Computed values

1. moly disulfide (MoS2), S primary knock-on atom (PKA), 2H structure, 3-fold Mo coordination, 150 atoms per simulation cell, 0 K, r2SCAN+rVV10 lattice, initial velocity ≈3° from [10-10] and 65° from one of the atom's outgoing bond vectors, along a line missing the Mo 3.7 Å ahead by 1.4 Å: r2SCAN molecular dynamics (remark: not checked against measurements; from the kinematics of one head-on collision with a free atom) minimum xenon ion kinetic energy to reach the recoil threshold for any stable defect 23.8 eV, threshold electron energy for any lasting knock-on damage 185 keV